Computed values

compound & space group & case & method & remark & result \\
\hline
ZrTi6N7 & R-3m & - & MACE-MPA-0 (machine-learned potential) & - & formation energy -1.75 eV atom⁻¹ \\
PbCdI4 & C2/m & Al_Cd, 1 out of 6 & rVV10 & - & substitution energy 0.79 eV \\
Zr4V3N7 & R3m & S substituting for N (site 7 of 7), 4.76% S & r2SCAN & doubtful & unit cell dimension c 52.89 Å; average distance from the dopant site to its 6 nearest neighbors 2.515 Å \\
PtNb2Te6 & C2/m & Zr_Nb, 1 out of 10 & r2SCAN+rVV10 & - & substitution energy -1.09 eV \\
half-Heusler ZrRuSb & - & Si_Sb, 1 out of 8 & SG4 & - & DOS within ~0.4 eV of E_F 1.117 states/eV per atom \\
Ti2PdSi2 & P4/mbm & neutral Pd-on-Ti antisite, 30-atom cell & r2SCAN & - & mean radial displacement of the defect's first coordination shell (positive outward) -0.003 Å; largest host-atom relaxation distance 0.081 Å \\
U2Ru2Sn & P4/mbm & (100) surface, 3.7 Å film & r2SCAN & - & mean distance to the closest neighbouring atom 2.565 Å; distance between the top and bottom atomic planes of the slab 2.329 Å; separation of the closest pair of atoms 2.544 Å \\
Mg5In2Ga & I4/mmm & - & PBEsol & - & elastic tensor component C33 68.35 GPa; elastic tensor component C44 18.36 GPa; Poisson's ratio from the Hill-averaged bulk and shear moduli 0.295; v_L (polycrystal) 4.214 km s⁻¹; polycrystalline transverse sound velocity 2.273 km s⁻¹; θ_D^el 272.4 K \\
AgAl6(101) surface & I4/mmm & 8.6 Å slab & HSE06 & doubtful: it includes the strain energy of another functional's geometry & surface energy 1.02 J m⁻² \\
ZrTiNbN3 & I4mm & - & PBEsol & - & elastic tensor component C33 566.0 GPa; elastic tensor component C44 120.1 GPa; Poisson's ratio from the Hill-averaged bulk and shear moduli 0.265; v_L (polycrystal) 8.342 km s⁻¹; polycrystalline transverse sound velocity 4.718 km s⁻¹; θ_D^el 710.7 K \\
LaHfAu2Ga2 & P-6m2 & (11-20) surface, 4.4 Å film & SG4 & - & DOS within ~0.2 eV of E_F 1.196 states/eV per atom \\
MgYHgTl & Imm2 & - & PBEsol & - & a 5.070 Å; b lattice parameter 5.100 Å; unit cell dimension c 7.197 Å; density 9.248 g/cm³; mean distance to the closest neighbouring atom 3.102 Å; mean Tl–neighbor distance (8 nearest neighbors) 3.115 Å \\
CuAg2Sn3Sb3 & R3 & - & rVV10 & doubtful: it relaxed to a cell whose proportions differ from the given one's by over 8% & atomic volume 26.4 Å3/atom \\
La9AlSn2 & P4/mmm & Sb substituting for Sn, 1 in 4 & vdW-DF3-opt1 & - & DOS within ~0.4 eV of E_F 1.248 states/eV per atom \\
Ca5TaN4F2 & Amm2 & neutral Ca vacancy (5-fold site), 36-atom cell, from the pure elements & MACE-MPA-0 (machine-learned potential) & - & energy of formation -0.96 eV \\
CaSn2Bi2 & Cmcm & Bi_i^0, periodic cell with 30 atoms & LDA & - & DOS within ~0.4 eV of E_F 0.505 states/eV per atom \\
CrFe2AlB4 & Pmmm & Ga_Al, 1 out of 4 & r2SCAN & - & a 2.905 Å; b lattice parameter 2.911 Å; unit cell dimension c 8.048 Å; average distance from the dopant site to its 2 nearest neighbors 2.241 Å; relative change in volume per atom 0.107 % \\
MgTiAuAg & F-43m & Cu substituting for Ag, 1 in 8 & HSE12 & - & DOS within ~0.4 eV of E_F 0.418 states/eV per atom \\
Ba3ZrRu2O9 & P63/mmc & P_O (next to 2 Ru), 1 out of 18 & HSE06 & doubtful: the cells may differ in a second way, such as a distortion that only some of them made, so their differences needn't come from the stated change & DOS within ~0.4 eV of E_F 0.139 states/eV per atom \\
CaFeSn3(100) surface & I4mm & 9.4 Å slab & HSE06 & doubtful: the cells may differ in a second way, such as a distortion that only some of them made, so their differences needn't come from the stated change & largest on-site spin moment 2.842 Bohr magnetons \\
Ca2Pd4CuAs3 & P-4m2 & V_Pd^0 (site 1 of 3), periodic cell with 30 atoms & HISS & - & DOS within ~0.4 eV of E_F 0.369 states/eV per atom \\
Ga2Al3PAs4 & R3m & (11-20) surface, 6.0 Å film & HISS & - & calculated minimum vertical band gap 1.289 eV \\
RbSnCl3(010) surface & Amm2 & 11.4 Å slab & PBEsol & doubtful: the cells may differ in a second way, such as a distortion that only some of them made, so their differences needn't come from the stated change & surface energy 0.05 J m⁻² \\
Ru6IrAg & P4/mmm & O_i^0, 32-atom supercell, elemental reference states & LDA & doubtful: it includes the strain energy of another functional's geometry & energy of formation -1.18 eV \\
NbMoCN & P-6m2 & Mn_Mo, 1 out of 8 & PBEsol & - & substitution energy 1.03 eV \\
Mg3Ir2Ag & P4/mmm & - & PBEsol & without LO-TO splitting & top zone-centre optical mode 360 cm⁻¹ \\
CoAsS(010) surface & Pmn21 & 4.5 Å slab & vdW-DF2 & - & electron work function 4.70 eV \\
Ba3Ta4O12 & Im-3m & Sb_Ta, 1 out of 8 & OFR2 & - & DOS within ~0.4 eV of E_F 0.096 states/eV per atom \\
PtNi3Si4 & P21/m & Zn_Si (next to 6 Ni and 2 Si), 1 out of 16 & HISS & - & DOS within ~0.4 eV of E_F 0.177 states/eV per atom \\
ZnSiO3 & R3m & N_O (site 1 of 3), with 8.33% nitrogen & vdW-DF2 & doubtful & calculated widest DOS gap near the Fermi level E_F 0.779 eV \\
TiRuSi & Pnma & As_Si, 1 out of 8 & PBEsol & - & substitution energy 0.16 eV \\
CuTiGe(11-20) surface & P63mc & 4.1 Å slab & PET-OMAD-S (machine-learned potential) & - & surface energy 1.60 J m⁻² \\